With r2SCAN meta-GGA, we obtain for a Ga atom (with a share of the trapped electrons; neighbours O at 1.87, 1.92 and 1.93 Å; nearest metal Zn at 2.34 Å; 3.14 Å from the defect) at interstitial H (charge -1; as a hydroxyl; nearest metals In at 2.5 Å, Ga at 2.6 Å, In at 2.8 Å, In at 2.8 Å and Zn at 2.9 Å) in a-InGaZnO₄ at a low density of 5.53 g/cm³ (remark: not checked against measurements; a learned potential made the glass; it may ionize in a larger cell; metals trap two of the electrons, and in HSE06 such forms are almost never as stable as charge +1; without the cell's charged background, about 0.2 eV higher per unit of positive charge; with the core hole its sign may differ) a Ga 1s binding energy shift in the initial-state approximation, relative to the Ga mean in the pristine film of -0.23 eV and an initial-state gallium 1s core-electron binding energy minus that of the same atom without the defect of -0.40 eV.
With HSE06-D3//r²SCAN+rVV10, we obtain for H₂O/α-cristobalite SiO₂(101) with 4.9 F nm⁻² (0.61 intact molecules per nm²) (remark: not checked against measurements) an adsorption energy, negative when adsorption is favourable of -0.27 eV.
With optB88-vdW on rev-vdW-DF2 geometries, we obtain for an ordered monolayer of the carboxylic acid C5H10O2 (R-COOH → RCOO* + H*, R = butyl, H* on a surface anion) on bare (001)-oriented monoclinic HfO₂ surface (molecular coverage 2.53 nm⁻², 2 per periodic cell) (remark: not checked against measurements; includes a rearrangement of the surface) a monolayer formation energy per molecule from the uncoated substrate and the vapor (negative values favorable) of -3.09 eV.
Calculations on CH₃C(C)CHC(C)CH₃ on Ru(0001) with rev-vdW-DF2 yield a Bader net charge Q_ads of -0.96 e, a ΔWF on adsorption, 1.02 nm² per adsorbate of -0.84 eV and a maximum harmonic vibrational wavenumber of the adsorbate of 3019 cm⁻¹.
With optB88-vdW//rev-vdW-DF2, we obtain for the reaction OH* → H* + O* on Sc/Si-terminated ScSi(010) (axes c < a < b) (remark: the same calculation in rev-vdW-DF2 missed its lab check; the program warned about an electronic state) an activation energy (Ea) relative to the adsorbed reactant state of 1.20 eV.
With r2SCAN meta-GGA, we obtain for wurtzite Al0.67Sc0.33N with Zn on 4.17% of the cation sites and Ti on 4.17% of the cation sites (stress-free, one quasi-random Al28Sc16Ti2Zn2N48 cell, lowest unconstrained path found for polarization reversal in 48 formula units) (remark: not checked against measurements; its saddle is one of uniform reversal) a ferroelectric switching barrier of 61.7 meV per formula unit.
Calculations on an intermediate minimum on the potential energy surface for the gas-phase ligand exchange MoO₂Cl₂ + AlH₃ → MoH(O)₂Cl + AlH₂Cl (singlet, both breaking and forming bonds present) with ωB97M-V//ωB97X-D3(BJ) (remark: not checked against measurements) yield a ΔH_298 with respect to the isolated reactants of -91.3 kJ/mol.
Calculations on MoCl5 adsorbed on a full inhibitor layer of acetone (bound by acetone → C3H5O* + ½ H2; 4.6 per nm²) on bare Mo(110) surface (1.54 nm² supercell) with rev-vdW-DF2//r²SCAN+rVV10 (remark: not checked against measurements; the adsorbed precursor is ionized, so this holds only at about one per cell) yield a molecular adsorption energy, E(surface + molecule) − E(surface) − E(molecule) of -1.45 eV.
With DD-PBE0 on HSE06 geometries, we obtain for a gallium-on-nitrogen antisite defect in hexagonal GaN (charge +2, spin 1, about C3v symmetry, nucleus: N with 4 Ga at 1.89 to 2.00 Å, 3.15 Å from the atom with the most spin, mean of 3 alike) an a_iso(¹⁴N) of 1.30 MHz, an axial part b of the ¹⁴N hyperfine interaction (A∥ = a_iso + 2b) of 0.27 MHz, a ¹⁴N nuclear quadrupole coupling constant of -0.67 MHz and a ∫(ρ↑ − ρ↓) dV over the atom's Voronoi cell of 0.012 electrons.
Calculations on polar orthorhombic (Pca21) Hf0.5Zr0.5O2 with Nb on 12.5% of the cation sites and N on 6.25% of the anion sites (stress-free, one quasi-random Hf14Zr14Nb4O60N4 cell) with r²SCAN+rVV10 yield a mean static k value at fixed strain of 25.5, a clamped static relative permittivity along a (long axis) of 21.9, an εb at fixed strain (static) of 27.1 and a static dielectric constant parallel to the polarization axis c at constant strain of 27.5.
With transition-state theory on ωB97M-V//r²SCAN+rVV10, we obtain for the reaction Ge2H6(g) + H* → GeH3* + GeH4(g) (exchange with a surface group; the molecule's Ge atom gives one of its own H atoms to the leaving group, and takes the surface's) at a surface Si atom on hydrogen-passivated silicon (001) surface with 2×1 periodicity (2.36 nm² surface cell) (remark: not checked against measurements; a lower path may exist) a log10 of the surface reaction rate constant in s⁻¹, starting from the adsorbed state, at 800 °C of 4.5 and a log10 of the surface reaction rate constant in s⁻¹, starting from the adsorbed state, at 1000 °C of 5.9.
Calculations on a complex of nitrogen at the oxygen position and a hydrogen interstitial in alpha-Al₂O₃ (R3̄c) (charge 0, C1 symmetry, local vibrational mode: the highest of 3, mainly a stretch of N-H) with r2SCAN meta-GGA yield a 1D anharmonic fundamental frequency along this mode of 3239 cm⁻¹, an anharmonic v = 0 → 2 transition wavenumber of 6325 cm⁻¹, an anharmonically corrected fundamental band position after H-to-D exchange of 2391 cm⁻¹, an anharmonic H/D frequency ratio of 1.355 and a relative anharmonic shift from the harmonic wavenumber of -4.4 %.
With LDA on r²SCAN+rVV10 geometries, we obtain for an m-ZrO₂ (1̄01) slab in vacuum (P21/c, 8 cation layers) (uncovered surfaces) (remark: not checked against measurements) a surface formation energy (mean of both faces) of 1.52 J m-2, an excess energy over the monoclinic bulk crystal (space group P21/c) of 418.7 meV per cation and an unsigned vacuum potential jump ΔV_vac between opposite faces of 0.00 eV.